{"compound": "Cd₂SSe", "space_group": "P3m1", "method": "MS2", "remark": "doubtful: it includes the strain energy of another functional's geometry", "E_form [eV per atom]": -0.59}
{"compound": "L11 NiCu", "method": "DFT (LDA)", "remark": "doubtful", "density of electronic states g(E) within roughly 0.2 eV on either side of the Fermi level [states/eV per atom]": 0.902}
{"compound": "Ga₂Se₂Te", "system": "2D slab, at the lattice parameters of Sb₂Se₂Te", "method": "DFT (r2SCAN)", "remark": "doubtful", "electron affinity [eV]": 6.16}
{"compound": "EuPdAgAs₂", "space_group": "P4/nmm", "method": "WC", "maximum site-projected spin moment [μ_B]": 6.704}
{"compound": "Ti₃VAl₂C₂", "space_group": "P3m1", "system": "+1% biaxial strain parallel to (0001)", "method": "DFT (r2SCAN)", "strain perpendicular to the (0001) plane [%]": -0.568}
{"compound": "Cu₂PBr", "space_group": "P3m1", "method": "PBE+D3(BJ)", "remark": "doubtful: the k-mesh, or the interpolation on it, may be too coarse", "density of electronic states g(E) within roughly 0.4 eV on either side of the Fermi level [states/eV per atom]": 0.426}
{"compound": "Hg₄SeTe₃", "space_group": "R3m", "method": "PET-OMAD-S (machine-learned potential)", "mean atomic volume [Å^3/atom]": 33.2}
{"compound": "PbBi₂TiO₆", "space_group": "R3", "method": "DFT (PBEsol)", "electron effective mass m* [m0]": 0.92}
{"compound": "SiC₂O₆", "space_group": "C222", "method": "DFT (r2SCAN)", "computed energy band gap [eV]": 7.27}
{"compound": "La₂ZnHfO₆", "space_group": "Fm-3m", "method": "DFT (PBEsol)", "unit-cell parameter a [Å]": 8.020, "volumetric mass density [g cm⁻³]": 7.953, "mean nearest-neighbour (NN) spacing [Å]": 2.168}
{"compound": "K2BiSbF12", "space_group": "Cmmm", "system": "+1.5% uniaxial strain along [100]", "method": "PBE+D3(BJ)", "mean atomic volume [Å^3/atom]": 18.0}
{"compound": "wurtzite InSb", "system": "-1.5% biaxial strain parallel to (0001)", "method": "DFT (PBEsol)", "computed energy band gap [eV]": 0.00, "measured": "unstrained InSb (zincblende, F-43m): band gap 0.17 eV (300 K)"}
{"compound": "beta-SiC", "system": "+2.4% strain applied along the [001] axis", "method": "WC", "electron effective mass m* [m0]": 0.29, "measured": "unstrained SiC (zincblende, F-43m): electron mass 0.31 m_e"}
{"compound": "W₃ReS₆Se₂", "space_group": "P3m1", "method": "PBE+D3(BJ)", "mean atomic volume [Å^3/atom]": 18.0}
{"compound": "CaMnS₂", "space_group": "R3m", "method": "DFT (LDA)", "remark": "not the ground state; doubtful", "orientationally averaged effective hole mass (harmonic average) [m0]": 0.714}
{"compound": "GeSiO₄", "space_group": "F-43m", "method": "rigid-ion Morse (force field)", "K0 [GPa]": 123}
{"compound": "TiNbGe₂Si₂", "space_group": "C2", "method": "rSCAN", "density of electronic states g(E) within roughly 0.2 eV on either side of the Fermi level [states/eV per atom]": 0.276}
{"compound": "Al₃InP₄", "space_group": "Amm2", "system": "Imm2-ordered", "method": "MACE-MPA-0 (machine-learned potential)", "mean atomic volume [Å^3/atom]": 22.1}
{"compound": "GeNiSi", "space_group": "F-43m", "method": "PET-OMat-S (machine-learned potential)", "mean atomic volume [Å^3/atom]": 14.5}
{"compound": "MnFe2Ni9", "space_group": "Cmmm", "system": "+1.6% biaxial strain in the (001) plane", "method": "MACE-MPA-0 (machine-learned potential)", "strain energy [meV atom⁻¹]": 4.732, "half-trace of the in-plane stress tensor (compression negative) [GPa]": 4.038}
{"compound": "GeSi₁₁", "space_group": "Cm", "system": "+1.2% biaxial strain parallel to (001)", "method": "DFT (PBE)", "unit-cell parameter a [Å]": 13.04, "lattice parameter b [Å]": 3.936, "lattice constant c [Å]": 10.93, "volumetric mass density [g cm⁻³]": 2.500, "mean nearest-neighbour (NN) spacing [Å]": 2.382, "min. Ge–1NN distance [Å]": 2.423}
{"compound": "PtAl₄", "space_group": "C2/m", "system": "under 10 GPa pressure", "method": "DFT (PBE)", "mean atomic volume [Å^3/atom]": 14.5}
{"compound": "Co2Ni2VGe", "space_group": "P3m1", "system": "at 5 GPa", "method": "PET-MAD-S 1.6 (machine-learned potential)", "mean atomic volume [Å^3/atom]": 10.8}
{"compound": "Sr₂NbTiO₆", "space_group": "P4/mmm", "system": "-1% biaxial strain parallel to (001)", "method": "PW91", "density of electronic states g(E) within roughly 0.2 eV on either side of the Fermi level [states/eV per atom]": 0.207}
{"compound": "Hf2Zr2C3N", "space_group": "R-3m", "method": "DFT (r2SCAN)", "mean atomic volume [Å^3/atom]": 12.6}
{"compound": "Pb4Te3Se", "space_group": "Pm-3m", "system": "on the lattice of Ba4Te3Se", "method": "mBJ", "computed minimum vertical band gap [eV]": 1.089}
{"compound": "CSi3", "space_group": "R3", "method": "DFT (PBEsol)", "remark": "doubtful: it includes the strain energy of another functional's geometry", "E_form [eV per atom]": 0.22}
{"compound": "HgAu2SiS4", "system": "sheet", "method": "HSE06@PBE", "electron affinity [eV]": 4.22}
{"compound": "Al3As2Sb", "space_group": "C222", "method": "DFT (r2SCAN)", "mean atomic volume [Å^3/atom]": 25.0}
{"compound": "Ir₂Pd", "space_group": "I4/mmm", "method": "PET-MAD-S 1.6 (machine-learned potential)", "mean atomic volume [Å^3/atom]": 14.4}
{"compound": "BaSrZr2O6", "space_group": "Amm2", "method": "SevenNet-0+D3(BJ) (machine-learned potential)", "remark": "without LO-TO splitting", "highest phonon wavenumber at q = 0 (without LO–TO splitting) [cm^-1]": 758}
{"compound": "NaLaVO₄", "space_group": "I4mm", "system": "AFM, alternating (001) planes", "method": "DFT (PBE)", "remark": "doubtful", "density of electronic states g(E) within roughly 0.4 eV on either side of the Fermi level [states/eV per atom]": 0.380}